Computed values

[HISS] tetragonal InAl2NP2 (1 0 0) [I-4m2], 7.5-Å-thick slab: CBM depth below vacuum = 3.72 eV
[PBEsol] tetragonal Y2Pd3AgAl4 intermetallic [P-4m2], neutral missing palladium atom (4-fold site), 30-atom supercell, referenced to the pure elements (remark: doubtful: it relaxed to a cell whose proportions differ from the given one's by over 8%): ΔE_f = 2.34 eV
[SevenNet-l3i5+D3(BJ) (machine-learned potential)] monoclinic CaAgTeCl [C2/m]: volume per atom = 26.1 Å^3/atom
[r2SCAN+SOC] rhombohedral Al7P4As3 [R3], substitutional sulfur on the phosphorus site (site 2 of 2), 1 in every 12 substituted: substitution energy E_sub = 0.40 eV
[r2SCAN+rVV10] tetragonal strontium manganese rhenium silicide (Sr4Mn3ReSi4) [I-42m]: volume per atom = 24.9 Å^3/atom
[rigid-ion Morse (force field)] orthorhombic ordered Ge0.5Si0.5O2 [Pmmm]: volume per atom = 8.9 Å^3/atom
[HSEsol] tetragonal ZrV4IrGa2 intermetallic [I4/mmm]: density of states within about 0.4 eV of the Fermi energy = 0.686 states/eV per atom
[LDA] tetragonal iron cobalt hafnium silicide (FeCoHfSi2) [I-4m2], substitutional gold on the cobalt site, 1 in every 5 substituted (remark: doubtful: it includes the strain energy of another functional's geometry): substitution energy E_sub = 1.73 eV
[vdW-DF3-opt1] Ca2CdBi2 [Cmc21], (100) surface, 9.5 Å film: computed energy band gap = 0.34 eV
[M06-SX] orthorhombic In5Ga2P2As5 [Imm2], neutral arsenic antisite on the indium site (next to 3 As and 1 P), 28 atoms per supercell: computed widest band gap in the vicinity of the Fermi level = 0.598 eV, computed E_LUMO − E_HOMO = 0.598 eV
[r2SCAN+rVV10] trigonal ZrNi3Zn2 intermetallic [P-3m1], (10-10) slab, 7.2-Å-thick slab: computed energy band gap = 0.00 eV
[r2SCAN] tetragonal cesium magnesium cadmium arsenide (CsMg2Cd2As3) [P-4m2]: unit cell dimension a = 4.493 Å, c-axis lattice parameter = 10.90 Å
[r2SCAN+D3(BJ)] Sc6SiSe3S2 [C2/m]: density of states within about 0.4 eV of the Fermi energy = 0.442 states/eV per atom
[SevenNet-0 (machine-learned potential)] cubic zirconium aluminum oxide (Zr3Al2O) [P4132], (0 0 1) slab, 5.5-Å-thick slab: surface energy per unit area = 1.52 J/m2
[WC] monoclinic SrNi2In2 intermetallic [C2/m] (remark: doubtful: it includes the strain energy of another functional's geometry): formation energy = -0.23 eV/atom
[HSEsol+SOC] rhombohedral BaPt3 intermetallic [R-3m], (11-20) slab, 9.1-Å-thick slab: computed energy band gap = 0.00 eV
[HSE06] Zr6PtSb2 [P31m], As substituting for Sb, 1 in 12: substitution energy E_sub = -0.49 eV
[MACE-MPA-0 (machine-learned potential)] orthorhombic SrPd5Bi2 intermetallic [Immm]: formation energy = -0.40 eV/atom
[PBEsol] NiCuAl3 [R3m], (11-20) surface, 4.2 Å film: surface energy per unit area = 1.58 J/m2
[HSE06] Fr2ScTlBr6 [Fm-3m], I substituting for Br, 1 in 24: computed widest band gap in the vicinity of the Fermi level = 3.975 eV, computed E_LUMO − E_HOMO = 3.975 eV
[HSE06+D3] monoclinic zirconium tin sulfide (ZrSnS4) [P21/m], isolated sheet, 1-layer-thick film: E_vac − E_VBM = 7.25 eV
[r2SCAN] hexagonal CaNi2 intermetallic [P63/mmc] (remark: doubtful: the average over energy may be far from the value at the Fermi level itself, and can even change the other way): density of states within about 0.4 eV of the Fermi energy = 0.842 states/eV per atom
[PBEsol] tetragonal ordered CoGe0.2Si0.8 (1 1 0) [P4/m], 13.6-Å-thick slab: surface energy per unit area = 1.27 J/m2
[PBEsol] tetragonal SrCa2Au3 intermetallic [P4/mmm], (1 0 1) slab, 6.9-Å-thick slab: surface energy per unit area = 0.83 J/m2